## monoclinic ZrO₂ [P2₁/c], substitutional Ge on the Zr site paired with the O vacancy (Ge_{Zr}–V_{O}), minimum-energy configuration at every charge state
DFT-r2SCAN results
remark: the supercell may bias an open shell's anisotropy; not checked against measurements
rate of change of the formation energy with equibiaxial tensile strain in (001), charge -1, Fermi level at the top of the valence band: -56 meV/%
strain derivative of the defect formation energy under uniaxial tension along [100], charge state -1, Fermi level at the VBM: -74 meV/%

## beta-Si₃N₄, substitutional Ge on the Si site paired with the Si vacancy (Ge_{Si}–V_{Si}), minimum-energy configuration at every charge state
DFT-r2SCAN results
remark: the supercell may bias an open shell's anisotropy; not checked against measurements
rate of change of the formation energy with equibiaxial tensile strain in (001), charge -1, Fermi level at the top of the valence band: -14 meV/%
strain sensitivity of the defect formation energy under [100] uniaxial tensile stress, signed minimum over orientations (q = -1, Fermi level at VBM): -62 meV/%
max. dE_f/dε over orientations (uniaxial stress ∥ [100], tensile ε > 0, q = -1, E_F = E_VBM): 102 meV/%

## MgO [Fm-3m], N on O's site next to a vacancy of O, in its lowest form at each charge
DFT-r2SCAN results
remark: the supercell may bias an open shell's anisotropy; not checked against measurements
lower bound over defect orientations of the formation energy change per unit tensile biaxial strain in the (001) plane, defect charge 0: -88 meV/%
biaxial strain coefficient of the defect formation energy ((001) plane, tensile positive), highest value over all orientations, charge state 0: -68 meV/%
strain derivative of the defect formation energy for uniaxial stress along [110] (tensile strain positive), charge state 0, minimum over defect orientations: -42 meV/%
strain sensitivity of the defect formation energy under [110] uniaxial tensile stress, signed maximum over orientations (q = 0): -24 meV/%

## HfZrO4 [Pc], Ge on Hf's site, an ordered alloy, in its lowest form at each charge
DFT-HSE06 results
remark: the supercell may bias an open shell's anisotropy; not checked against measurements
rate of change of the formation energy with equibiaxial tensile strain in (001), charge +1, Fermi level at the top of the valence band: -3 meV/%
strain derivative of the defect formation energy under uniaxial tension along [100], charge state +1, Fermi level at the VBM: -45 meV/%